DFT results

## PbCaTa2O6 (I-42m), N-on-O substitution (N_O) (2-fold site), with 8.33% nitrogen
DFT (PBE) results
lattice parameter a: 5.652 Å
c-axis lattice parameter: 8.222 Å
mean distance between the dopant and its 2 nearest neighbours: 1.998 Å
relative change in volume per atom: -0.393 %

## TiNbO4 (I-4m2), (100) slab, 5.9 Å thick film
revPBE results
magnetic moment per atom: 0.03 μ_B/atom